We ran TASK on an oxygen vacancy with H added, close to the interface between Al2O3 and As-terminated In0.5Ga0.5As(001) (a-Al2O3, 1.0 Å from interface 1 = upper As-terminated In0.5Ga0.5As(001) surface in contact with Al2O3) (remark: one site in one model; one charge is only metastable; the same calculation in HSE06 missed its lab check) and found that its transition level above valence band of In0.5Ga0.5As (+1/0) is 1.02 eV.